HSE06 run on polar orthorhombic (Pca21) ZrO2 with Ga on 3.12% of the cation sites and Nb on 3.12% of the cation sites, stress-free, one quasi-random Zr30GaNbO64 cell (remark: not checked against measurements) finished: one third of the trace of the optical dielectric tensor = 4.70
r2SCAN+rVV10 run on polar orthorhombic (Pca21) HfO2 with Sc on 6.25% of the cation sites and F on 3.12% of the anion sites, stress-free, one quasi-random Hf30Sc2O62F2 cell (remark: not checked against measurements) finished: one third of the trace of the optical dielectric tensor = 4.66
r2SCAN+rVV10 run on ZrO2, tetragonal, S.G. P42/nmc, cation sites 6.25% Sc and 3.12% Mo, zero pressure, one Zr29Sc2MoO64 SQS (remark: not checked against measurements) finished: one third of the trace of the optical dielectric tensor = 5.14
PBEsol run on polar orthorhombic ZrO2 (space group Pca2_1) with 12.5% of the cations replaced by Gd and 12.5% by Ta, zero pressure, one Zr24Gd4Ta4O64 SQS (remark: not checked against measurements) finished: one third of the trace of the optical dielectric tensor = 5.51
LDA run on La-doped monoclinic HfO2 (P21/c) with La on 6.25% of cation sites and charge-compensating vacancies on 1.56% of O sites, zero pressure, one Hf30La2O63 SQS (remark: not checked against measurements) finished: one third of the trace of the optical dielectric tensor = 4.98
r2SCAN+rVV10 run on Ti-substituted HfO2 with the tetragonal P42/nmc structure and an Ti cation fraction of 12.5%, Hf28Ti4O64 SQS supercell, one configuration, matched to the polar phase's (001) plane at 0% biaxial strain, own lowest-energy orientation (remark: not checked against measurements; the tetragonal cell is distorted, and is tetragonal only on average) finished: one third of the trace of the optical dielectric tensor = 4.90
HSE06 run on Ti-substituted HfO2 with the tetragonal P42/nmc structure and an Ti cation fraction of 9.38%, zero pressure, one Hf29Ti3O64 SQS (remark: not checked against measurements; the tetragonal cell is distorted, and is tetragonal only on average; the cell is held, and may deform if free) finished: one third of the trace of the optical dielectric tensor = 4.51
LDA run on Ti-substituted Hf0.5Zr0.5O2 with the tetragonal P42/nmc structure and an Ti cation fraction of 6.25%, Hf15Zr15Ti2O64 SQS supercell, one configuration, matched to the polar phase's (111) plane at +1% biaxial strain, own lowest-energy orientation (remark: not checked against measurements) finished: one third of the trace of the optical dielectric tensor = 5.45
r2SCAN run on P42/nmc HfO2 containing 3.12% uncompensated V_O per O site, epitaxially constrained to the polar phase's 0% biaxially strained (111) plane, in its own most stable orientation, Hf32O62 cell (remark: not checked against measurements; the tetragonal cell is distorted, and is tetragonal only on average) finished: one third of the trace of the optical dielectric tensor = 5.07
r2SCAN+rVV10 run on polar orthorhombic (Pca21) ZrO2 with Gd on 12.5% of the cation sites and compensating vacancies on 3.12% of the O sites, zero pressure, one Zr28Gd4O62 SQS (remark: not checked against measurements; a more distorted form of the stress-free polar phase is lower) finished: one third of the trace of the optical dielectric tensor = 4.88
PBEsol run on titanium-doped ZrO2, monoclinic P21/c polymorph, 25% cation-site doping, zero pressure, one Zr24Ti8O64 SQS (remark: not checked against measurements) finished: one third of the trace of the optical dielectric tensor = 5.78
HSE06 run on charge-compensated La/Ce co-doped polar orthorhombic Hf0.5Zr0.5O2 (Pca2_1) with La on 12.5% and Ce on 6.25% of cation sites and vacancies on 3.12% of O sites, zero pressure, one Hf13Zr13La4Ce2O62 SQS (remark: not checked against measurements; the polar phase is strongly distorted) finished: one third of the trace of the optical dielectric tensor = 4.53
HSE06 run on Nd-doped monoclinic ZrO2 (P21/c) with Nd on 12.5% of cation sites and charge-compensating vacancies on 3.12% of O sites, zero pressure, one Zr28Nd4O62 SQS (remark: not checked against measurements) finished: one third of the trace of the optical dielectric tensor = 4.41
r2SCAN run on Sc-doped tetragonal (P42/nmc) HfO2 with Sc on 6.25% of cation sites and compensating vacancies on 1.56% of O sites, Hf30Sc2O63 SQS supercell, one configuration, matched to the polar phase's (111) plane at +3% biaxial strain, own lowest-energy orientation (remark: not checked against measurements; the tetragonal cell is distorted, and is tetragonal only on average) finished: one third of the trace of the optical dielectric tensor = 4.61
PBEsol run on Be-doped tetragonal (P42/nmc) ZrO2 with Be on 9.38% of cation sites and compensating vacancies on 4.69% of O sites, zero pressure, one Zr29Be3O61 SQS (remark: not checked against measurements; the tetragonal cell is distorted, and is tetragonal only on average) finished: one third of the trace of the optical dielectric tensor = 5.22
r2SCAN run on Sr-doped tetragonal (P42/nmc) ZrO2 with Sr on 3.12% of cation sites and compensating vacancies on 1.56% of O sites, Zr31SrO63 SQS supercell, one configuration, matched to the polar phase's (001) plane at 0% biaxial strain, own lowest-energy orientation (remark: not checked against measurements; the tetragonal cell is distorted, and is tetragonal only on average) finished: one third of the trace of the optical dielectric tensor = 4.93